{"compound": "Mo4VN4", "space_group": "I4/m", "method": "DFT (r2SCAN)", "electronic DOS in a window of about ±0.2 eV centered on the Fermi energy [states/eV per atom]": 0.387}
{"compound": "Ti2ReSSe5", "space_group": "Cm", "method": "rev-vdW-DF2", "electronic DOS in a window of about ±0.2 eV centered on the Fermi energy [states/eV per atom]": 0.830}
{"compound": "SiH₂Br₂", "space_group": "C2/c", "system": "at 2 GPa", "method": "rVV10", "calculated smallest direct gap [eV]": 4.359}
{"compound": "C₂N₂S", "space_group": "Pbca", "system": "+3% biaxial strain in the (100) plane", "method": "RS-DDH", "calculated smallest direct gap [eV]": 6.773}
{"compound": "Zn₃Se₂S", "space_group": "Pm", "method": "DFT-PBEsol", "atomic volume [A^3/atom]": 21.3}
{"compound": "Sc6CuAuAl4", "space_group": "I4/mmm", "method": "DFT (r2SCAN)", "formation enthalpy [eV atom⁻¹]": -0.52}
{"compound": "HfNi2Sb", "space_group": "Fm-3m", "method": "DFT-PBEsol", "density [g cm⁻³]": 11.55, "mean nearest-neighbour distance [Å]": 2.692, "a [Å]": 6.216, "mean Hf-site bond distance (CN = 8) [Å]": 2.692}
{"compound": "SnPbGe₄Si₁₀", "space_group": "Amm2", "system": "+1.5% biaxial strain in the (010) plane", "method": "PET-OMAD-S (machine-learned potential)", "atomic volume [A^3/atom]": 22.8}
{"compound": "Pb₂Li₂STeF₂", "space_group": "P4mm", "method": "GLLB-SC", "m_h* (harmonic average over directions) [m₀]": 0.495}
{"compound": "ordered Mg₀.₃₇₅Hg₀.₆₂₅S", "space_group": "R3m", "method": "MACE-MPA-0 (machine-learned potential)", "softest optical mode frequency at q = 0 (negative if unstable) [cm^-1]": 16.09}
{"compound": "Li3N", "space_group": "P6/mmm", "system": "+2% biaxial strain in the (0001) plane", "method": "DFT (r2SCAN)", "strain energy per atom [meV/atom]": 4.129, "mean in-plane stress (negative in compression) [GPa]": 2.922}
{"compound": "defect chalcopyrite cadmium thioaluminate", "method": "DFT-PBEsol", "remark": "doubtful", "m_h* (harmonic average over directions) [m₀]": 1.967}